DFT results

compound  symmetry  case  method  remark  result
Ir₃Zn₇ (100) surface  C2/m, no. 12  film 20.0 angstroms in thickness  DFT-LDA  -  electronic density of states near the Fermi level (within about 0.2 eV) 0.329 states/eV per atom
Ta2Nb2CrN5  I4mm  -  DFT (PBEsol)  not the ground state  electronic density of states near the Fermi level (within about 0.2 eV) 0.430 states/eV per atom; DOS spin polarization near EF 5.65 %; arithmetic mean of the Voigt and Reuss shear moduli 152.2 GPa; isotropic Young's modulus in the Voigt–Reuss–Hill (VRH) scheme 395.2 GPa; C11 539.0 GPa; C12 314.4 GPa
TaAu₂Cu (110) surface  P4mm, no. 99  film 8.1 angstroms in thickness  MS-PBEl  -  electronic density of states near the Fermi level (within about 0.2 eV) 0.700 states/eV per atom
BaRuZnP (100) surface  P4/nmm, no. 129  film 7.9 angstroms in thickness  optB88-vdW  -  electronic density of states near the Fermi level (within about 0.2 eV) 0.589 states/eV per atom